{"formula": "In3 La1", "sg": "Pm-3m, no. 221", "case": "(111) face, 8.3-Å-thick slab", "xc": "vdW-DF-C09", "density of electronic states g(E) within roughly 0.2 eV on either side of the Fermi level [states/eV per atom]": 0.942}
{"formula": "P1 Sn1 Sr1", "sg": "P4/nmm, no. 129", "case": "(100) face, 6.5-Å-thick slab", "xc": "DFT (r2SCAN)", "density of electronic states g(E) within roughly 0.2 eV on either side of the Fermi level [states/eV per atom]": 0.246}
{"formula": "S2 Se2 Sn1 Ta1", "sg": "Pm, no. 6", "case": "2D sheet, 2-layer-thick film", "xc": "r2SCAN+rVV10", "density of electronic states g(E) within roughly 0.2 eV on either side of the Fermi level [states/eV per atom]": 0.384}
{"formula": "Fe2 Si2 Y1", "sg": "I4/mmm, no. 139", "xc": "DFT (r2SCAN)", "density of electronic states g(E) within roughly 0.2 eV on either side of the Fermi level [states/eV per atom]": 0.825}
{"formula": "Ga1 In1 Sb2", "sg": "Cm, no. 8", "case": "(010) face, 11.4-Å-thick slab", "xc": "DFT-PBEsol", "remark": "doubtful", "density of electronic states g(E) within roughly 0.2 eV on either side of the Fermi level [states/eV per atom]": 0.426}
{"formula": "TaNbN2", "sg": "P-6m2", "case": "(11-20) surface, 5.9 Å film", "xc": "DFT (LDA)", "density of electronic states g(E) within roughly 0.2 eV on either side of the Fermi level [states/eV per atom]": 0.645}
{"formula": "rock-salt LaSe", "sg": "Fm-3m, no. 225", "case": "(110) face, 6.4-Å-thick slab", "xc": "DFT (r2SCAN)", "density of electronic states g(E) within roughly 0.2 eV on either side of the Fermi level [states/eV per atom]": 0.546}
{"formula": "Cr1 O2", "case": "thin (100)-oriented layer, ~9 Å thick, outermost O replaced by Se", "xc": "DFT-PBE", "density of electronic states g(E) within roughly 0.2 eV on either side of the Fermi level [states/eV per atom]": 0.404, "spin polarization near the Fermi level [%]": 78.04, "maximum local spin moment [μ_B]": 1.881}